Crystal & Space group & Functional & Remark & Highest phonon wavenumber at q = 0 (without LO–TO splitting) [1/cm] \\
\hline
Ga2Al3P4As & R3m & PBE & without LO-TO splitting & 438 \\
Th$_{2}$Al & I4/mcm, #140 & PET-MAD-S 1.6 (machine-learned potential) & without LO-TO splitting & 265 \\
Ti$_{2}$HfCN$_{2}$ & Imm2, #44 & PET-MAD-S 1.6 (machine-learned potential) & without LO-TO splitting & 642 \\
Ni3In2Sb2 & Cm & PBE & without LO-TO splitting & 228 \\
ordered Ta$_{0.5}$Nb$_{0.5}$N & P$\bar{3}$m1, #164 & MACE-MPA-0 (machine-learned potential) & without LO-TO splitting & 496 \\
FeCoNi & P3m1, #156 & PET-OMat-S (machine-learned potential) & without LO-TO splitting & 266 \\
HfSiC2 & P3m1 & PET-OMAD-S (machine-learned potential) & without LO-TO splitting & 823 \\
MoB4 & Immm & PBEsol & without LO-TO splitting & 880 \\
Co$_{2}$Ni$_{2}$Cu & Immm, #71 & EAM (force field) & without LO-TO splitting & 300 \\
ordered Sn$_{0.5}$Ge$_{0.5}$S$_{0.5}$Se$_{0.5}$ & R3m, #160 & PET-OMat-S (machine-learned potential) & without LO-TO splitting & 223 \\
CaGa2Sb2 & R-3m & PET-MAD-S 1.6 (machine-learned potential) & without LO-TO splitting & 255 \\
RuNiAl2 & P4/mmm & r2SCAN & without LO-TO splitting & 391 \\
CoPdNi & P3m1, #156 & PET-OMat-S (machine-learned potential) & without LO-TO splitting & 271 \\
NbW$_{2}$CN$_{2}$ & P$\bar{6}$m2, #187 & PET-MAD-S 1.6 (machine-learned potential) & without LO-TO splitting & 549 \\
NiSeS & P2$_{1}$/c, #14 & PET-OMat-S (machine-learned potential) & without LO-TO splitting & 371 \\
Sn2CGe & R3m & PET-OMat-S (machine-learned potential) & without LO-TO splitting & 497 \\
KGdOSe & R3m, #160 & PBE & without LO-TO splitting & 316 \\
LaSi$_{2}$NbO$_{8}$ & I$\bar{4}$m2, #119 & MACE-MPA-0 (machine-learned potential) & without LO-TO splitting & 986 \\
AgAl5 & P2/m & LDA & without LO-TO splitting & 316 \\
HfCo2Si & P4/mmm & PET-OMat-S (machine-learned potential) & without LO-TO splitting & 336 \\
HfTiAg & I4mm, #107 & PBEsol & without LO-TO splitting & 248 \\
TaNiAl2 & I-4m2 & EAM (force field) & doubtful: it relaxed to a cell whose proportions differ from the given one's by over 8%; without LO-TO splitting & 312 \\
NbWO4 & I-4m2 & PET-OMAD-S (machine-learned potential) & without LO-TO splitting & 601 \\
FePtSi$_{4}$ & R$\bar{3}$m, #166 & PET-OMat-S (machine-learned potential) & without LO-TO splitting & 369 \\